DFT results

When hexagonal Cr3Fe in P6_3/mmc is calculated with vdW-DF-cx (remark: doubtful: it includes the strain energy of another functional's geometry), the formation energy is 0.28 eV per atom.